Computed values

## 4H-SiC, W at an interstitial site (W_i), 4H polytype, charge +1, spin 1/2, about C3v symmetry, nucleus: Si with 4 C at 1.77 to 2.05 Å and 1 W at 2.21 Å, 2.21 Å from the atom with the most spin, mean of 3 alike
DFT-HSE06 results
net unpaired spin inside the atomic Voronoi polyhedron: 0.020 electrons
s-orbital spin population in the atom's PAW sphere: -0.001 electrons
N_p↑ − N_p↓ in the atom's PAW sphere: 0.003 electrons
d-orbital spin population in the atom's PAW sphere: 0.004 electrons

## Si, Cu–Zn complex (Cu_i–Zn_Si), charge 0, spin 1/2, about Cs symmetry, nucleus: Si with 4 Si at 2.36 to 2.37 Å, 2.36 Å from the atom with the most spin, mean of 2 alike
DD-PBE0 on HSE06 geometries results
net unpaired spin inside the atomic Voronoi polyhedron: 0.031 electrons